Calculated properties

1. amorphous Si3N4 with 4.3 NH2 and 4.3 NH per nm², reaction Co(CO)3(NO) → Co(CO)2(NO)* + CO, 1.16 nm² cell, gas at 10 Pa: transition-state theory on r²SCAN+rVV10 (remark: this method missed its lab check on sticking probabilities; its edge-sharing tetrahedra may be unusually reactive; one patch of a glass that a learned potential made; the slab has a lower form) log10(k_rev/s⁻¹) at 250 °C 7.0, log10 of the reaction probability at 250 °C -10.4
2. pristine W(110), reaction [C4H10N]* + MoCl5 → Cl* + [C4H10N]MoCl4* at a full inhibitor layer of butylamine (bound by BuNH2 → C4H10N* + ½ H2; 6.1 per nm²), less one molecule per cell,, at a gas pressure of 10 Pa, in a 1.48 nm² simulation cell: transition-state theory on r²SCAN+rVV10 (remark: not checked against measurements; from a constrained structure, not a true saddle; the rate leaves out the wait in a deeper state, so may be far too fast; the top may be a constrained point on the way into the layer; with estimated vibrations) log10(k_rev/s⁻¹) at 400 °C -3.0, log10 of the reaction probability at 400 °C 0.0
3. amorphous HfO2 with 6.7 OH/nm², reaction O-H* + Hf(NMe2)4 → O-Hf(NMe2)3* + HNMe2 (Hf(NMe2)4 = tetrakis(dimethylamido)hafnium) at a full inhibitor layer of 1,3-dimethylimidazol-2-ylidene (bound by IMe + H* → C5H9N2*; 0.8 per nm²), at a gas pressure of 10 Pa, in a 1.19 nm² simulation cell: transition-state theory on optB88-vdW//r²SCAN+rVV10 (remark: not checked against measurements; one patch of a glass that a learned potential made; with estimated vibrations) log10(k_rev/s⁻¹) at 250 °C 3.4, Arrhenius activation energy of the gaseous product's desorption step, 250 °C 0.91 eV, common logarithm of k_des in s⁻¹ for the volatile product at 250 °C 10.4, log10 of the reaction probability at 250 °C 0.0
4. pristine Ru(0001), reaction [C2H2O2]H* + RuO4 → [C2H2O2]ORuO2(OH)* at a full inhibitor layer of acetic acid (bound by AcOH → C2H3O2* + ½ H2; 7.6 per nm²), at a gas pressure of 10 Pa, in a 1.57 nm² simulation cell: transition-state theory on r²SCAN+rVV10 (remark: not checked against measurements; each molecule is taken to wait as the bound ion; from a constrained structure, not a true saddle; with estimated vibrations) log10(k_rev/s⁻¹) at 250 °C -0.2